DFT results

formula; symmetry; case; method; remark; formation energy relative to that of interstitial N next to a vacancy of Al, vacancy on the 1a Al site [eV]
Al3 Pd2; P3̄m1; N at a vacancy of Pd near Pd on Al's site, replacing one 1a Al atom; RPBE; "not checked against measurements; probably only metastable against splitting into two defects"; -0.19